crystal  case  functional  remark  result
amorphous In-Zn oxide (In:Zn = 1:5)  12 non-hydroxyl O atoms (those within 4 Å of the defect) at interstitial H (charge -1; as a hydroxyl; nearest metals Zn at 2.3 Å, Zn at 2.3 Å, In at 2.5 Å, Zn at 2.6 Å and Zn at 2.6 Å)  DFT-r2SCAN  not checked against measurements; a learned potential made the glass; it may ionize in a larger cell; metals trap two of the electrons, and in HSE06 such forms are almost never as stable as charge +1; includes a lasting rearrangement of the glass; without the cell's charged background, about 0.2 eV higher per unit of positive charge  mean O 1s binding energy shift in the initial-state approximation, relative to the same atoms without the defect -0.04 eV
low-density amorphous InGaZnO4 (4.75 g/cm³)  11 O atoms (those within 4 Å of the defect) at an O vacancy (charge +2; the missing O was bonded to 1 In, 1 Ga and 1 Zn; nearest metals In at 2.3 Å, Zn at 2.4 Å, Ga at 2.7 Å, Zn at 2.9 Å and Zn at 3.5 Å)  DFT-r2SCAN  not checked against measurements; a learned potential made the glass; includes a lasting rearrangement of the glass; without the cell's charged background, about 0.2 eV higher per unit of positive charge  mean O 1s binding energy shift in the initial-state approximation, relative to the same atoms without the defect 0.28 eV
amorphous oxide of In and Ga in the atomic ratio 3:1  10 non-hydroxyl O atoms (those within 4 Å of the defect) at interstitial H (charge -1; as a hydroxyl; nearest metals In at 2.6 Å, Ga at 2.8 Å, Ga at 2.8 Å, In at 2.9 Å and Ga at 3.0 Å)  DFT-r2SCAN  not checked against measurements; a learned potential made the glass; it may ionize in a larger cell; metals trap two of the electrons, and in HSE06 such forms are almost never as stable as charge +1; without the cell's charged background, about 0.2 eV higher per unit of positive charge  mean O 1s binding energy shift in the initial-state approximation, relative to the same atoms without the defect -0.13 eV
non-crystalline In–Ga–Zn oxide with [In]:[Ga]:[Zn] = 4:1:1  12 O atoms (those within 4 Å of the defect) at an O vacancy (charge 0; the missing O was bonded to 1 In, 1 Ga and 2 Zn; nearest metals Ga at 1.6 Å, In at 1.7 Å, Zn at 2.4 Å, Zn at 2.5 Å and Zn at 3.5 Å)  DFT-r2SCAN  not checked against measurements; a learned potential made the glass  mean O 1s binding energy shift in the initial-state approximation, relative to the same atoms without the defect 0.08 eV
amorphous oxide of Ga and Zn in the atomic ratio 2:1  12 non-hydroxyl O atoms (those within 4 Å of the defect) at interstitial H (charge -1; as a hydroxyl; nearest metals Zn at 2.4 Å, Zn at 2.5 Å, Zn at 2.6 Å, Zn at 2.8 Å and Ga at 2.8 Å)  DFT-r2SCAN  not checked against measurements; a learned potential made the glass; metals trap two of the electrons, and in HSE06 such forms are almost never as stable as charge +1; includes a lasting rearrangement of the glass; without the cell's charged background, about 0.2 eV higher per unit of positive charge  mean O 1s binding energy shift in the initial-state approximation, relative to the same atoms without the defect 0.00 eV
amorphous form of Ga2O3  13 O atoms (those within 4 Å of the defect) at an O vacancy (charge 0; the missing O was bonded to 4 Ga; nearest metals Ga at 1.4 Å, Ga at 2.0 Å, Ga at 2.1 Å, Ga at 2.2 Å and Ga at 3.4 Å)  DFT-r2SCAN  not checked against measurements; a learned potential made the glass  mean O 1s binding energy shift in the initial-state approximation, relative to the same atoms without the defect 0.04 eV
(100)-oriented orthorhombic Hf0.5Zr0.5O2 on amorphous SiO2  model's 2 O atoms bonded to one Si and one Zr in the amorphous SiO2 in a stack  PBEsol on HSE06 geometries  atoms' shifts narrowly missed their lab check; one small model of the interface; the alloy is an ordered stand-in; includes this model's interface dipole  mean initial-state O 1s binding-energy shift (relative to the mean line inside the orthorhombic Hf0.5Zr0.5O2) -0.60 eV; lowest initial-state O 1s binding-energy shift (relative to the mean line inside the orthorhombic Hf0.5Zr0.5O2) -1.04 eV; highest initial-state O 1s binding-energy shift (relative to the mean line inside the orthorhombic Hf0.5Zr0.5O2) -0.17 eV
non-crystalline In–Ga–Zn oxide with [In]:[Ga]:[Zn] = 5:1:3  13 O atoms (those within 4 Å of the defect) at interstitial H (charge -1; as H on metal; nearest metals In at 1.8 Å, Ga at 2.0 Å, Ga at 2.6 Å, Zn at 2.8 Å and In at 3.4 Å)  DFT-r2SCAN  not checked against measurements; a learned potential made the glass; usually not the lowest form at this charge; without the cell's charged background, about 0.2 eV higher per unit of positive charge  mean O 1s binding energy shift in the initial-state approximation, relative to the same atoms without the defect -0.08 eV